First-principles data

compound  symmetry  functional  remark  result
CsRbCd2P2  P4mm  DFT (PBEsol)  doubtful  relative permittivity εr (electronic contribution, averaged over directions) 8.970; polarization-averaged long-wavelength refractive index 2.995
Sc-Pt-Al compound ScPt₅Al₂  I4/mmm, #139  hybrid DFT (HSE06)  -  DOS within ~0.2 eV of EF 0.148 states/eV per atom; Hill shear modulus 94.02 GPa; VRH-averaged elastic modulus E 245.2 GPa; C11 305.0 GPa; C12 163.2 GPa; C13 161.8 GPa